Formula; Space group; Method; Result
tetragonal Hf4In5Al (130) surface; P4/m; r2SCAN+rVV10; work function Φ 4.15 eV
tetragonal AgCuMgSnTe4; I-4; HSE; "computed lowest direct bandgap 0.87 eV; computed electronic band gap E_g with SOC included 0.64 eV"